Computed values

[RPBE on r²SCAN geometries] nickel disilicide in Fm3̄m, cadmium diffusion via vacancies, Si-site substitutional–vacancy pair, vacancy also on the Si site (remark: the same calculation in r2SCAN missed its lab check; an upper bound): activation energy for diffusion with a frozen-in vacancy concentration = 1.23 eV
[r2SCAN meta-GGA] iridium oxide in P4₂/mnm, indium diffusion via vacancies, Ir-site substitutional–vacancy pair, vacancy also on the Ir site (remark: this method missed its lab check): activation energy for diffusion with a frozen-in vacancy concentration = 4.80 eV
[RPBE on r²SCAN geometries] molybdenum phosphide in P6̄m2, zinc diffusion via vacancies, P-site substitutional–vacancy pair, vacancy also on the P site (remark: the same calculation in r2SCAN missed its lab check): activation energy for diffusion with a frozen-in vacancy concentration = 1.82 eV
[PBEsol on r²SCAN geometries] vanadium aluminum carbide in P6₃/mmc, gallium diffusion via vacancies, Al-site substitutional–vacancy pair, vacancy also on the Al site (remark: the same calculation in r2SCAN missed its lab check): activation energy for diffusion with a frozen-in vacancy concentration = 0.73 eV
[r2SCAN meta-GGA] TaTiN₂ in I4₁/amd, bismuth diffusion via vacancies, ordered alloy, substitutional on the N site, paired with a N vacancy (remark: this method missed its lab check): activation energy for diffusion with a frozen-in vacancy concentration = 2.28 eV
[optB86b-vdW on r²SCAN geometries] niobium trialuminide in I4/mmm, vanadium diffusion via vacancies, Al-site substitutional–vacancy pair, vacancy also on the Al site (remark: the same calculation in r2SCAN missed its lab check; an upper bound): activation energy for diffusion with a frozen-in vacancy concentration = 0.84 eV
[PBEsol on r²SCAN geometries] Al₃Ni₂ in P3̄m1, niobium diffusion via vacancies, Ni-site substitutional–vacancy pair, vacancy also on the Ni site (remark: the same calculation in r2SCAN missed its lab check; may not be converged with the cell's size; an upper bound): activation energy for diffusion with a frozen-in vacancy concentration = 0.84 eV
[RPBE on r²SCAN geometries] Mo3Al in Pm-3n, In migration by the vacancy mechanism, on Mo's site, paired with a vacancy of Mo (remark: the same calculation in r2SCAN missed its lab check; an upper bound): activation energy for diffusion with a frozen-in vacancy concentration = 2.29 eV